Computed values

θ-Al2O3 (C2/m), N on O's site next to a vacancy of Al, charge -3, spin 1/2, on the Al site with 4 O at a mean 1.77 Å and the O site with 3 Al at a mean 1.83 Å, about Cs symmetry, nucleus: Al with 6 O at 1.84 to 1.97 Å, part of the defect, 3.87 Å from the atom with the most spin / r2SCAN on HSE06 geometries (remark: the isotropic part lacks core polarization) / isotropic ²⁷Al hyperfine coupling a -0.04 MHz / axial ²⁷Al hyperfine coupling b (A∥ = a + 2b) 0.40 MHz
AlN, defect pair of a Ti-for-Al substitution and a Si-for-Al substitution, charge 0, spin 1, about C1 symmetry, nucleus: Al with 4 N at 1.85 to 1.91 Å, 2.95 Å from the atom with the most spin / r2SCAN on HSE06 geometries (remark: the isotropic part lacks core polarization) / isotropic ²⁷Al hyperfine coupling a 9.06 MHz / axial ²⁷Al hyperfine coupling b (A∥ = a + 2b) 0.37 MHz